γ-tellurium(IV) oxide, +2% uniaxial deformation along [001], cell otherwise fixed
functional: hybrid DFT (HSE06)
mean nearest-neighbour distance: 1.862 angstrom
shortest O nearest-neighbour distance: 1.849 angstrom
longest O–X distance (X = first-shell neighbor): 2.073 angstrom

C10F8N2 [No. 14]
functional: r²SCAN+D3(BJ)
remark: doubtful
hole effective mass mh* harmonically averaged over directions: 2.738 m₀

CaGaNO [No. 29]
functional: hybrid DFT (HSE06)
mean atomic volume: 14.0 Å³ per atom

VPtGe [P21/m]
functional: PBEsol+DMFT
largest screened d-shell local moment in the paramagnetic phase: 0.211 Bohr magnetons
largest instantaneous d-shell moment m_inst: 1.855 Bohr magnetons
QP mass enhancement: 1.245